Calculated properties

| Compound | Symmetry | System | Functional | Remark | Result |
|---|---|---|---|---|---|
| Y<sub>2</sub>PbTe<sub>4</sub> | C2/m | - | DFT (LDA) | - | hole eff. mass (directional harmonic avg.) 0.470 m_e |
| Cs<sub>2</sub>BrClF<sub>12</sub> | R-3 | - | DFT (LDA) | - | hole eff. mass (directional harmonic avg.) 3.247 m_e; energy of mixing ΔE<sub>mix</sub> (reference states: CsClF<sub>6</sub> and CsBrF<sub>6</sub>, both in space group R-3) 0.857 meV/atom |
| Hf<sub>3</sub>Pt<sub>2</sub>Se<sub>10</sub> | C2/m | - | r²SCAN+D3(BJ) | - | hole eff. mass (directional harmonic avg.) 0.595 m_e |
| Au3VSe4 | P-43m | - | AM05+U | - | hole eff. mass (directional harmonic avg.) 0.386 m_e |
| Ba3SrLa4N4Se4 | P1 | - | DFT (r2SCAN) | - | hole eff. mass (directional harmonic avg.) 1.614 m_e; energy of mixing ΔE<sub>mix</sub> (reference states: BaLaNSe and SrLaNSe, both in space group Pca21) 8.191 meV/atom |
| cuprous iodide | P-3m1 | two-dimensional (2D) nanosheet, 2 layers | SCAN | - | hole eff. mass (directional harmonic avg.) 0.571 m_e |
| Cs<sub>2</sub>K<sub>2</sub>ZnSb<sub>2</sub> | R-3m | - | DFT-PBEsol | - | hole eff. mass (directional harmonic avg.) 1.354 m_e; G<sub>VRH</sub> 6.20 GPa; VRH Young's modulus 15.83 GPa; elastic modulus C<sub>11</sub> 21.12 GPa; elastic modulus C<sub>12</sub> 7.83 GPa; elastic modulus C<sub>13</sub> 4.21 GPa |
| ordered In<sub>0.4</sub>Al<sub>0.6</sub>P | R3m | - | DFT-PBEsol | - | hole eff. mass (directional harmonic avg.) 0.301 m_e; G<sub>VRH</sub> 39.24 GPa; VRH Young's modulus 100.8 GPa; elastic modulus C<sub>11</sub> 137.2 GPa; elastic modulus C<sub>12</sub> 51.35 GPa |
| wolframite-type gallium niobate | - | - | WC | doubtful | hole eff. mass (directional harmonic avg.) 2.123 m_e |
| ordered Ta<sub>1.25</sub>Nb<sub>0.75</sub>O<sub>3</sub> | P1 | - | DFT (r2SCAN) | - | hole eff. mass (directional harmonic avg.) 1.356 m_e; energy of mixing ΔE<sub>mix</sub> (reference states: Nb<sub>2</sub>O<sub>3</sub> and Ta<sub>2</sub>O<sub>3</sub>, both in space group R-3) -25.70 meV/atom |
| Al4Se3STe2 | Cm | - | DFT-PBEsol | doubtful | hole eff. mass (directional harmonic avg.) 0.559 m_e |
| MgHgS2 | Pna21 | - | r²SCAN+SOC | - | hole eff. mass (directional harmonic avg.) 0.620 m_e |
| ordered BiOBr<sub>0.5</sub>I<sub>0.5</sub> | P4mm | two-dimensional (2D) nanosheet, 1 layer | DFT (LDA) | - | hole eff. mass (directional harmonic avg.) 0.452 m_e |
| ordered Ga<sub>2</sub>SiTe<sub>0.5</sub>Se<sub>0.5</sub> | I-4 | - | DFT (r2SCAN) | - | hole eff. mass (directional harmonic avg.) 0.179 m_e; G<sub>VRH</sub> 36.72 GPa; VRH Young's modulus 91.61 GPa; energy of mixing ΔE<sub>mix</sub> (reference states: Ga<sub>2</sub>SiTe and Ga<sub>2</sub>SiSe, both in space group I-42d) 9.412 meV/atom; Hill-averaged Poisson ratio 0.248; polycrystalline P-wave velocity 4.877 km s⁻¹ |
| ordered CdSe<sub>0.2</sub>S<sub>0.4</sub>Te<sub>0.4</sub> | Cm | - | DFT-PBEsol | doubtful: the gap is so narrow that the bands may be inverted | hole eff. mass (directional harmonic avg.) 0.413 m_e |
| Te<sub>4</sub>BiAs<sub>3</sub>Cl<sub>4</sub> | Cm | - | rev-vdW-DF2 | - | hole eff. mass (directional harmonic avg.) 0.793 m_e |
| Li<sub>2</sub>H<sub>6</sub>S<sub>3</sub>O | Cm | - | HSE06+D3 | doubtful | hole eff. mass (directional harmonic avg.) 2.573 m_e |
| NaAgIn2Te4 | I-42m | - | DFT-PBEsol | doubtful: the gap is so narrow that the bands may be inverted | hole eff. mass (directional harmonic avg.) 0.147 m_e |
| Sc2GaAlN4 | C2/m | - | r²SCAN+SOC | - | hole eff. mass (directional harmonic avg.) 0.626 m_e |
| MgCdZnTe<sub>3</sub> | Cm | - | DFT-PBEsol | - | hole eff. mass (directional harmonic avg.) 0.262 m_e; G<sub>VRH</sub> 15.44 GPa; VRH Young's modulus 41.25 GPa; Hill-averaged Poisson ratio 0.336; polycrystalline P-wave velocity 3.499 km s⁻¹ |
| Al<sub>5</sub>InAs<sub>6</sub> | P31m | - | hybrid DFT (HSE06) | - | hole eff. mass (directional harmonic avg.) 0.287 m_e; G<sub>VRH</sub> 40.52 GPa; VRH Young's modulus 102.5 GPa; energy of mixing ΔE<sub>mix</sub> (reference states: InAs and AlAs, both in space group P63mc) 2.922 meV/atom; Hill-averaged Poisson ratio 0.265; Vickers hardness predicted by an empirical model 6.118 GPa |
| ZrHf<sub>2</sub>Se<sub>3</sub>S<sub>3</sub> | Cm | - | r²SCAN+D3(BJ) | - | hole eff. mass (directional harmonic avg.) 0.660 m_e; G<sub>VRH</sub> 24.91 GPa; VRH Young's modulus 60.68 GPa; energy of mixing ΔE<sub>mix</sub> (reference states: ZrHf<sub>2</sub>Se<sub>6</sub> and ZrHf<sub>2</sub>S<sub>6</sub>, both in space group P-31m) 2.169 meV/atom; Hill-averaged Poisson ratio 0.218 |
| Sr3GeO | Pnma | - | DFT (r2SCAN) | - | hole eff. mass (directional harmonic avg.) 0.194 m_e |
| Sr<sub>2</sub>Sb<sub>2</sub>O<sub>2</sub>Se<sub>3</sub> | C2/m | - | DFT-PBEsol | - | hole eff. mass (directional harmonic avg.) 0.308 m_e; median of the energy distribution of optical transitions 2.667 eV |
| ordered In<sub>0.8</sub>Ga<sub>0.2</sub>P<sub>0.2</sub>As<sub>0.8</sub> | Cm | - | DFT (r2SCAN) | - | hole eff. mass (directional harmonic avg.) 0.069 m_e |
| Cd<sub>2</sub>SnS<sub>4</sub> | I-4 | - | HLE16 | doubtful | hole eff. mass (directional harmonic avg.) 0.900 m_e |
| Cd2HgS2Se | Cmc21 | - | DFT (LDA) | - | hole eff. mass (directional harmonic avg.) 0.182 m_e |
| K<sub>4</sub>AgAu<sub>3</sub>C<sub>8</sub> | Fmmm | - | rMS-RPBEl | doubtful | hole eff. mass (directional harmonic avg.) 0.721 m_e |
| Au4ZnCdSi2Se8 | Pm | - | DFT (r2SCAN) | doubtful | hole eff. mass (directional harmonic avg.) 0.547 m_e |
| Zr<sub>2</sub>Pt<sub>3</sub>Se<sub>10</sub> | C2/m | two-dimensional (2D) nanosheet, 2 layers | r²SCAN+rVV10 | - | hole eff. mass (directional harmonic avg.) 2.415 m_e |
| Rb2KV3Cl18 | Imm2 | - | DFT (r2SCAN) | doubtful | hole eff. mass (directional harmonic avg.) 1.647 m_e |
| Ge<sub>2</sub>N<sub>2</sub>S | Cmc2<sub>1</sub> | - | AK13 | doubtful | hole eff. mass (directional harmonic avg.) 1.159 m_e |